A neutral Al vacancy (site 2 of 2) in ordered FeGa$_{0.5}$Al$_{0.5}$ (space group Pm$\bar{3}$m, no. 221) (32-atom cell, from the pure elements) was studied in PET-OMat-S (machine-learned potential), where its defect formation enthalpy ΔH$_f$ equals 2.0 eV.
A neutral Pd vacancy (next to 4 Ag and 8 Pd) in AgAuPd$_6$ (space group P4/mmm, no. 123) (32-atom cell, from the pure elements) was studied in r²SCAN, where its defect formation enthalpy ΔH$_f$ equals 1.2 eV.
A neutral Mg self-interstitial in Ga$_4$Mg$_7$ (space group P$\bar{6}$m2, no. 187) (33-atom cell, Mg-rich) was studied in r²SCAN, where its defect formation enthalpy ΔH$_f$ equals 0.6 eV.
Neutral Zr on the Au site (next to 5 Au, 1 Sc and 4 Zr) in Au$_6$Zr$_2$Sc (space group C2/m, no. 12) (27-atom cell, from the pure elements) was studied in r²SCAN, where its defect formation enthalpy ΔH$_f$ equals 1.5 eV.
Within HSE, a neutral Zn-on-La antisite (site 1 of 2) in La3ZnO6 (space group Cmc21) (40-atom cell, from the pure elements) (remark: doubtful: it includes the strain energy of another functional's geometry) is found to have a defect formation enthalpy ΔH$_f$ of 9.7 eV.
A neutral In vacancy (next to 12 Cu, 3 In and 1 Mg) in In$_3$Cu$_8$Mg (space group P3m1, no. 156) (36-atom cell, from the pure elements) was studied in r2SCAN+SOC (remark: doubtful: it includes the strain energy of another functional's geometry), where its defect formation enthalpy ΔH$_f$ equals 1.3 eV.
Within PET-OMAD-S (machine-learned potential), a neutral Sr vacancy in SrMg9Y2 (space group R-3m) (48-atom cell, from the pure elements) is found to have a defect formation enthalpy ΔH$_f$ of 2.1 eV.
Within HSE, a neutral N interstitial in Ta5Cu4Ge4 (space group P-1) (26-atom cell, from the pure elements) (remark: doubtful: it includes the strain energy of another functional's geometry) is found to have a defect formation enthalpy ΔH$_f$ of -0.2 eV.
A neutral Fe vacancy in RhFeCr$_2$N (space group P4/mmm, no. 123) (30-atom cell, from the pure elements) was studied in BEEF-vdW (remark: doubtful: it includes the strain energy of another functional's geometry), where its defect formation enthalpy ΔH$_f$ equals 0.3 eV.
Within r2SCAN+D3(BJ), a neutral Te vacancy (site 2 of 3) in a sheet of Sb$_6$STe$_8$ (30-atom cell, from the pure elements) (remark: doubtful: it includes the strain energy of another functional's geometry) is found to have a defect formation enthalpy ΔH$_f$ of 1.5 eV.
A neutral Sc vacancy (6-fold site) in Sc5CuS8 (space group F-43m) (28-atom cell, from the pure elements) was studied in r2SCAN+D3(BJ), where its defect formation enthalpy ΔH$_f$ equals 8.6 eV.
Neutral interstitial He in AlTlI$_4$ (space group P2$_1$/c, no. 14) (24-atom cell, from the pure elements) was studied in r²SCAN, where its defect formation enthalpy ΔH$_f$ equals 0.1 eV.
Neutral Mg on the Ru site in Ru$_2$MgGe$_2$ (space group P4/mbm, no. 127) (30-atom cell, from the pure elements) was studied in SevenNet-0 (machine-learned potential), where its defect formation enthalpy ΔH$_f$ equals 0.1 eV.
A neutral Sr vacancy in Fe$_3$Sr$_2$O$_3$S$_2$ (space group Pbam, no. 55) (40-atom cell, from the pure elements) was studied in HSE (remark: doubtful: it includes the strain energy of another functional's geometry), where its defect formation enthalpy ΔH$_f$ equals 4.2 eV.
A neutral Se vacancy (site 5 of 5) in MgZn5SSe5 (space group Cm) (36-atom cell, from the pure elements) was studied in r2SCAN+D3(BJ)-ATM, where its defect formation enthalpy ΔH$_f$ equals 4.0 eV.
Within GGA-PBEsol, a neutral H vacancy (site 2 of 3) in CsB$_3$H$_8$ (space group Cmcm, no. 63) (72-atom cell, from the pure elements) is found to have a defect formation enthalpy ΔH$_f$ of 1.6 eV.